Simulation summary

| formula | symmetry | case | theory | remark | result |
|---|---|---|---|---|---|
| Fe₃CrZr₂ | R3̄m, rhombohedral | - | DFT-PBEsol | not the ground state | longitudinal wave speed cL in a polycrystal 5.819 km s⁻¹; S-wave velocity of the polycrystalline material 2.769 km s⁻¹; ΘD (elastic) 388.0 K |
| Sn₄Cu₂In | R3̄m, rhombohedral | (112̄0) in-plane biaxial strain of -1% | PET-OMAD-S (machine-learned potential) | - | atomic volume 22.2 Å3/atom |